Simulation summary

Q: What does ωB97M-V//ωB97X-D3(BJ) give for gaseous Ir(acac)(CO)⁺ (cation of: (acetylacetonato)(carbonyl)iridium)?
A: The multiplicity of the most stable spin state is 2.

Task: estimate the ωB97M-V//ωB97X-D3(BJ) result for gaseous Ga(EtCp)Me⁺ (cation of: (ethylcyclopentadienyl)(methyl)gallium).
Answer: multiplicity of the most stable spin state 1